First-principles data

## IrAl3 (space group P63/mmc), (0001) surface, 7.7 Å film
DFT-r2SCAN results
work function: 3.53 eV

## NbW3Mo6 (space group P21/m), (010) surface, 4.4 Å film
HSE12s results
work function: 4.52 eV

## Ni5Si, (010)-oriented slab, about 11 Å thick, with Co for the outermost Ni
HSE12s results
remark: doubtful
work function: 4.02 eV

## PtB (space group I4/mmm), (100) surface, 5.7 Å film
DFT-HSE06 results
remark: doubtful
work function: 4.90 eV

## BaAuSn, (11-20)-oriented slab, about 12 Å thick, with Si for the outermost Sn
DFT-HSE06 results
work function: 3.17 eV

## Co3PtNi2, (001)-oriented slab, about 10 Å thick, with Cu for the outermost Co
DFT-r2SCAN results
work function: 4.70 eV

## Sr2AuCu (space group P2_1/m), (100)-oriented surface, 11.5 Å film
DFT-PBEsol results
work function: 2.99 eV

## LiMgPtSb (space group F-43m), (110)-oriented surface, 9.1 Å film
r²SCAN+rVV10 results
work function: 2.58 eV

## Mg3WRh4 (space group I4/mmm), (100) surface, 4.3 Å film
DFT-HSE06 results
work function: 3.99 eV

## CuO2Br, (11-20)-oriented slab, about 9 Å thick (on the ordered crystal's own axes), with Ni for the outermost Cu
DFT-PBEsol results
work function: 5.72 eV

## CaPt2 (space group P6_3/mmc), (10-10)-oriented surface, 9.3 Å film
SOGGA results
work function: 3.26 eV

## Pt3Ni4 (space group Immm), (010)-oriented surface, 5.4 Å film
DFT-PBEsol results
work function: 5.20 eV

## Rb3NiO2 (space group P42/mnm), (100) surface, 6.2 Å film
DFT-r2SCAN results
work function: 2.13 eV

## Zr2Co2Sn (space group P4/mbm), (100)-oriented surface, 14.2 Å film
DFT-PBEsol results
work function: 3.58 eV

## ZrV2Te6, sheet
HISS results
remark: doubtful: this k-mesh is coarse for a metal
work function: 5.83 eV

## BaMg2Ag2Ga2 (space group R-3m), (10-11) surface, 7.8 Å film
DFT-HSE06 results
work function: 3.71 eV

## LaAuZn2Ge (space group I4mm), (100)-oriented surface, 8.5 Å film
r²SCAN+SOC results
work function: 3.55 eV

## Nb6CN2, (10-10)-oriented slab, about 9 Å thick (on the ordered crystal's own axes)
DFT-r2SCAN results
work function: 3.58 eV

## Mg2Y2Cu (space group Ibam), (100)-oriented surface, 12.7 Å film
DFT-PBEsol results
work function: 2.96 eV

## ScNi2Sb (space group P6_3/mmc), (10-10)-oriented surface, 10.9 Å film
SG4 results
work function: 3.45 eV

## RhCoCuAl3 (space group Amm2), (010)-oriented surface, 4.1 Å film
MS-B86bl results
work function: 4.66 eV

## TaNi3, (0001) film, about 13 Å thick
DFT-PBEsol results
work function: 5.07 eV

## Hf2TaMoSi2 (space group Pmn21), (100) surface, 7.0 Å film
r²SCAN+SOC results
work function: 4.01 eV

## LaCoGe2 (space group Cmcm), (001) surface, 12.6 Å film
SOGGA results
work function: 3.79 eV

## CuSn4 (space group P4/nbm), (101)-oriented surface, 8.6 Å film
N12 results
work function: 3.70 eV

## AgCu3In (space group P-1), (001) surface, 6.1 Å film
DFT (LDA) results
work function: 4.36 eV

## TiTaMoAl (space group P4mm), (110)-oriented surface, 4.6 Å film
DFT-PBEsol results
work function: 4.90 eV

## CaMgAuIn (space group C2/m), (110)-oriented surface, 4.1 Å film
DFT (LDA) results
work function: 3.22 eV

## La2Mo2C3 (space group C2/m), (010)-oriented surface, 8.6 Å film
DFT-r2SCAN results
work function: 2.81 eV

## RbMo3Se3 (space group P6_3/m), (0001)-oriented surface, 6.7 Å film
DFT-PBEsol results
work function: 4.07 eV

## ThNiPb (space group F-43m), (110)-oriented surface, 11.6 Å film
DFT-r2SCAN results
work function: 3.55 eV

## TaSn3SSe7 (space group Pm), sheet, 2 layers
optB88-vdW results
work function: 5.51 eV